Computed values

Formula	Symmetry	System	Method	Remark	Result
AgGa6Sn	P4/mmm	Au substituting for Ag, 1 in 4	OFR2	-	D(E) averaged from about 0.4 eV below to about 0.4 eV above EF 0.368 states/eV per atom
La2Pt2PAsO2	P4mm	-	HSE06	-	D(E) averaged from about 0.4 eV below to about 0.4 eV above EF 0.274 states/eV per atom
Sc-Pt-Al compound Sc3Pt2Al	Immm, No. 71	-	GAM	-	D(E) averaged from about 0.4 eV below to about 0.4 eV above EF 0.650 states/eV per atom
Pd-Au-Ag compound Pd5Au2Ag	Pbam, No. 55	neutral palladium vacancy defect (Vac(Pd)) (site 3 of 3), 32-atom supercell	HSE06	-	D(E) averaged from about 0.4 eV below to about 0.4 eV above EF 0.611 states/eV per atom
palladium sulfide (Pd6S)	P-31c, No. 163	neutral antisite palladium on the sulfur sublattice (Pd(S)), 42-atom supercell	r²SCAN-L	-	D(E) averaged from about 0.4 eV below to about 0.4 eV above EF 0.791 states/eV per atom
MAX-phase Ti2AlN	-	silver replacing aluminum (Ag(Al)), 12.5% Ag doping	v2-sregTM	-	D(E) averaged from about 0.4 eV below to about 0.4 eV above EF 0.459 states/eV per atom
Sc-Mo-Al compound Sc2MoAl3	R-3m, No. 166	neutral antisite scandium on the aluminum sublattice (Sc(Al)), 24-atom supercell	LDA	-	D(E) averaged from about 0.4 eV below to about 0.4 eV above EF 0.819 states/eV per atom
calcium platinum nickel germanide (Ca2Pt3NiGe4)	P-4m2, No. 115	neutral antisite nickel on the platinum sublattice (Ni(Pt)) (5-fold site), 30-atom supercell	r2SCAN	-	D(E) averaged from about 0.4 eV below to about 0.4 eV above EF 0.478 states/eV per atom
r-TiAl2	-	-	WC	-	D(E) averaged from about 0.4 eV below to about 0.4 eV above EF 0.455 states/eV per atom
Sr2MgPt4Ga3	P-4m2	-	rMS-RPBEl	-	D(E) averaged from about 0.4 eV below to about 0.4 eV above EF 0.442 states/eV per atom
zirconium telluride (Zr5Te4)	I4/m, No. 87	bismuth replacing zirconium (Bi(Zr)) (12-fold site), site fraction 1/15	SOGGA	-	D(E) averaged from about 0.4 eV below to about 0.4 eV above EF 0.601 states/eV per atom
Ir-In compound Ir5In3	Cmmm, No. 65	zinc replacing indium (Zn(In)) (next to 2 In and 10 Ir), 8.33% Zn doping	r2SCAN	-	D(E) averaged from about 0.4 eV below to about 0.4 eV above EF 0.842 states/eV per atom
W2Ru3Co3	P-6m2	neutral W-on-Co antisite, 24-atom cell	LDA	-	D(E) averaged from about 0.4 eV below to about 0.4 eV above EF 0.932 states/eV per atom
iridium silicide (Ir3Si)	I4/mcm, No. 140	-	vdW-DF3-opt1	-	D(E) averaged from about 0.4 eV below to about 0.4 eV above EF 0.615 states/eV per atom
Ba-Sr-Mg compound Ba5Sr5Mg2	C2/m, No. 12	neutral strontium vacancy defect (Vac(Sr)) (12-fold site), 36-atom supercell	HSE12	-	D(E) averaged from about 0.4 eV below to about 0.4 eV above EF 1.064 states/eV per atom
Ag9PdCu6	C2/m	far pair	PBEsol	doubtful	D(E) averaged from about 0.4 eV below to about 0.4 eV above EF 0.268 states/eV per atom
HfMoCN	P31m, No. 157	-	r²SCAN+SOC	-	D(E) averaged from about 0.4 eV below to about 0.4 eV above EF 0.412 states/eV per atom
Ca-Mg-Ag compound Ca3Mg2Ag	P4/mmm, No. 123	neutral antisite magnesium on the silver sublattice (Mg(Ag)), 24-atom supercell	LDA	-	D(E) averaged from about 0.4 eV below to about 0.4 eV above EF 0.820 states/eV per atom
tungsten indium oxide (WInO4)	Cmmm, No. 65	neutral antisite indium on the tungsten sublattice (In(W)), 24-atom supercell	r²SCAN+SOC	doubtful: the average over energy may be far from the value at the Fermi level itself, and can even change the other way	D(E) averaged from about 0.4 eV below to about 0.4 eV above EF 0.184 states/eV per atom
Zr13Re2Te12	Cm	far pair	r²SCAN+D3(BJ)-ATM+SOC	-	D(E) averaged from about 0.4 eV below to about 0.4 eV above EF 0.549 states/eV per atom
orthorhombic NiGe	-	(010) surface, 5.1 Å slab	r²SCAN+rVV10	-	D(E) averaged from about 0.4 eV below to about 0.4 eV above EF 0.521 states/eV per atom
Hf-Zr compound HfZr	P-6m2, No. 187	neutral antisite zirconium on the hafnium sublattice (Zr(Hf)), biaxial ε∥ = +3% on (0001), 36 atoms/cell	TPSS	-	D(E) averaged from about 0.4 eV below to about 0.4 eV above EF 1.006 states/eV per atom
Ti-Al compound Ti4Al3	Cmmm, No. 65	-	r²SCAN+rVV10	-	D(E) averaged from about 0.4 eV below to about 0.4 eV above EF 0.624 states/eV per atom
D019 MoIr3	-	cobalt replacing molybdenum (Co(Mo)), 16.7% Co doping	PBEsol	-	D(E) averaged from about 0.4 eV below to about 0.4 eV above EF 0.671 states/eV per atom; spin polarisation near the Fermi level -8.71 %; total magnetic moment per cell 3.113 μ_B; max. atomic spin moment ms 1.957 μ_B